1. PtGaGe (F-43m): DFT-PBEsol average volume per atom 18 Å3/atom
2. monoclinic Ni2TaTe3 (P21/m): r²SCAN+rVV10 average volume per atom 21 Å3/atom